Simulation summary

We ran HSE06+SOC on positive charge carriers (holes) in beta-SeSn (space group Cmcm) and found that its thermoelectric power at 300 K and a carrier density of 1e+18 cm⁻³ is 310 μV/K, its thermoelectric power at 300 K and a carrier density of 1e+19 cm⁻³ is 148 μV/K, its thermoelectric power at 300 K and a carrier density of 1e+20 cm⁻³ is 78 μV/K and its thermoelectric power at 300 K and a carrier density of 1e+21 cm⁻³ is 23 μV/K.
When electrons in GaTeCl (space group Pnnm) is calculated with HSE06+SOC, the thermoelectric power at 300 K and a carrier density of 1e+18 cm⁻³ is -564 μV/K, the thermoelectric power at 300 K and a carrier density of 1e+19 cm⁻³ is -367 μV/K, the thermoelectric power at 300 K and a carrier density of 1e+20 cm⁻³ is -182 μV/K and the thermoelectric power at 300 K and a carrier density of 1e+21 cm⁻³ is -51 μV/K.
We ran HSE06+SOC on positive charge carriers (holes) in CuFSeSr (space group P4/nmm) and found that its thermoelectric power at 300 K and a carrier density of 1e+18 cm⁻³ is 546 μV/K, its thermoelectric power at 300 K and a carrier density of 1e+19 cm⁻³ is 349 μV/K, its thermoelectric power at 300 K and a carrier density of 1e+20 cm⁻³ is 168 μV/K and its thermoelectric power at 300 K and a carrier density of 1e+21 cm⁻³ is 64 μV/K.
When conduction electrons in MgBeSe2 (magnesium beryllium selenide) (space group Cm) is calculated with HSE06+SOC, the thermoelectric power at 300 K and a carrier density of 1e+18 cm⁻³ is -491 μV/K, the thermoelectric power at 300 K and a carrier density of 1e+19 cm⁻³ is -296 μV/K, the thermoelectric power at 300 K and a carrier density of 1e+20 cm⁻³ is -122 μV/K and the thermoelectric power at 300 K and a carrier density of 1e+21 cm⁻³ is -31 μV/K.
We ran HSE06+SOC on positive charge carriers (holes) in Bi2OSe2 (space group Cmc2_1) and found that its thermoelectric power at 300 K and a carrier density of 1e+18 cm⁻³ is 462 μV/K, its thermoelectric power at 300 K and a carrier density of 1e+19 cm⁻³ is 272 μV/K, its thermoelectric power at 300 K and a carrier density of 1e+20 cm⁻³ is 115 μV/K and its thermoelectric power at 300 K and a carrier density of 1e+21 cm⁻³ is 48 μV/K.
When positive charge carriers (holes) in Ca4Ni3C5 (calcium nickel carbide) (space group C2/m) is calculated with r2SCAN+SOC (remark: The undoped crystal's own electrons and holes change the coefficient by 10 μV/K or more up to 10²¹ per cm³ at 300 K, up to 10²¹ at 600 K and up to 10²¹ at 900 K, and the second set's often at heavier doping and lower temperature too. Those values, of which some even have their sign reversed, hang on the overlap, and on giving electrons and holes the same relaxation time. r2SCAN can close a real gap. HSE06 gives these bands no gap), the thermoelectric power at 300 K and a carrier density of 1e+18 cm⁻³ is -4 μV/K, the thermoelectric power at 300 K and a carrier density of 1e+19 cm⁻³ is -4 μV/K, the thermoelectric power at 300 K and a carrier density of 1e+20 cm⁻³ is -4 μV/K and the thermoelectric power at 300 K and a carrier density of 1e+21 cm⁻³ is -6 μV/K.
We ran r2SCAN+SOC on conduction electrons in SrCa3Te4 (strontium calcium telluride) (space group Cmmm) and found that its thermoelectric power at 300 K and a carrier density of 1e+18 cm⁻³ is -487 μV/K, its thermoelectric power at 300 K and a carrier density of 1e+19 cm⁻³ is -291 μV/K, its thermoelectric power at 300 K and a carrier density of 1e+20 cm⁻³ is -118 μV/K and its thermoelectric power at 300 K and a carrier density of 1e+21 cm⁻³ is -30 μV/K.
We ran r2SCAN+SOC on conduction electrons in fresnoite-type Ba2Ge2O8Ti (space group P4bm) and found that its thermoelectric power at 300 K and a carrier density of 1e+18 cm⁻³ is -694 μV/K, its thermoelectric power at 300 K and a carrier density of 1e+19 cm⁻³ is -495 μV/K, its thermoelectric power at 300 K and a carrier density of 1e+20 cm⁻³ is -298 μV/K and its thermoelectric power at 300 K and a carrier density of 1e+21 cm⁻³ is -110 μV/K.
We ran r2SCAN+SOC on holes in Pd2GeO6 (space group C2/m) and found that its thermoelectric power at 300 K and a carrier density of 1e+18 cm⁻³ is 689 μV/K, its thermoelectric power at 300 K and a carrier density of 1e+19 cm⁻³ is 491 μV/K, its thermoelectric power at 300 K and a carrier density of 1e+20 cm⁻³ is 296 μV/K and its thermoelectric power at 300 K and a carrier density of 1e+21 cm⁻³ is 127 μV/K.
We ran r2SCAN+SOC on positive charge carriers (holes) in Ag5F2S4V (space group Amm2) (remark: The undoped crystal's own electrons and holes change the coefficient by 10 μV/K or more up to 10¹⁹ per cm³ at 600 K and up to 10²⁰ at 900 K, and the second set's often at heavier doping and lower temperature too. Those values hang on the gap, and on giving electrons and holes the same relaxation time. r2SCAN usually makes a gap too narrow. HSE06 gives these bands a gap of 1.10 eV) and found that its thermoelectric power at 300 K and a carrier density of 1e+18 cm⁻³ is 632 μV/K, its thermoelectric power at 300 K and a carrier density of 1e+19 cm⁻³ is 434 μV/K, its thermoelectric power at 300 K and a carrier density of 1e+20 cm⁻³ is 239 μV/K and its thermoelectric power at 300 K and a carrier density of 1e+21 cm⁻³ is 72 μV/K.
When holes in CsLaS2 (space group R-3m) is calculated with HSE06+SOC, the thermoelectric power at 300 K and a carrier density of 1e+18 cm⁻³ is 656 μV/K, the thermoelectric power at 300 K and a carrier density of 1e+19 cm⁻³ is 460 μV/K, the thermoelectric power at 300 K and a carrier density of 1e+20 cm⁻³ is 281 μV/K and the thermoelectric power at 300 K and a carrier density of 1e+21 cm⁻³ is 127 μV/K.
We ran hybrid DFT (HSE06) on positive charge carriers (holes) in HoIrSi3 (holmium iridium silicide) (space group I4mm) and found that its thermoelectric power at 300 K and a carrier density of 1e+18 cm⁻³ is 2 μV/K, its thermoelectric power at 300 K and a carrier density of 1e+19 cm⁻³ is 2 μV/K, its thermoelectric power at 300 K and a carrier density of 1e+20 cm⁻³ is 2 μV/K and its thermoelectric power at 300 K and a carrier density of 1e+21 cm⁻³ is 1 μV/K.
When positive charge carriers (holes) in orthorhombic MgN2Si is calculated with r2SCAN+SOC, the thermoelectric power at 300 K and a carrier density of 1e+18 cm⁻³ is 643 μV/K, the thermoelectric power at 300 K and a carrier density of 1e+19 cm⁻³ is 446 μV/K, the thermoelectric power at 300 K and a carrier density of 1e+20 cm⁻³ is 253 μV/K and the thermoelectric power at 300 K and a carrier density of 1e+21 cm⁻³ is 99 μV/K.
When positive charge carriers (holes) in Ag2CdSSiTe3 (space group Cm) is calculated with HSE06+SOC, the thermoelectric power at 300 K and a carrier density of 1e+18 cm⁻³ is 472 μV/K, the thermoelectric power at 300 K and a carrier density of 1e+19 cm⁻³ is 281 μV/K, the thermoelectric power at 300 K and a carrier density of 1e+20 cm⁻³ is 126 μV/K and the thermoelectric power at 300 K and a carrier density of 1e+21 cm⁻³ is 50 μV/K.
We ran HSE06+SOC on conduction electrons in O4SSn (space group P-1) and found that its thermoelectric power at 300 K and a carrier density of 1e+18 cm⁻³ is -515 μV/K, its thermoelectric power at 300 K and a carrier density of 1e+19 cm⁻³ is -319 μV/K, its thermoelectric power at 300 K and a carrier density of 1e+20 cm⁻³ is -141 μV/K and its thermoelectric power at 300 K and a carrier density of 1e+21 cm⁻³ is -54 μV/K.
We ran HSE06+SOC on positive charge carriers (holes) in FLa2NSe (space group C2/m) and found that its thermoelectric power at 300 K and a carrier density of 1e+18 cm⁻³ is 694 μV/K, its thermoelectric power at 300 K and a carrier density of 1e+19 cm⁻³ is 495 μV/K, its thermoelectric power at 300 K and a carrier density of 1e+20 cm⁻³ is 300 μV/K and its thermoelectric power at 300 K and a carrier density of 1e+21 cm⁻³ is 117 μV/K.